Computed values

According to MACE-MPA-0 (machine-learned potential), TaZnF6 in P312, no. 149 has a second-order elastic constant C44 of 5.99 GPa, a νH of 0.299, a polycrystalline longitudinal sound velocity of 2.484 km/s, an aggregate shear-wave velocity VS of 1.329 km/s and a θD^el of 181.0 K. According to PET-OMAD-S (machine-learned potential), MoVTi2N4 in P-6m2, no. 187 has a second-order elastic constant C44 of 182.9 GPa, a νH of 0.232, a polycrystalline longitudinal sound velocity of 9.088 km/s, an aggregate shear-wave velocity VS of 5.371 km/s and a θD^el of 843.1 K.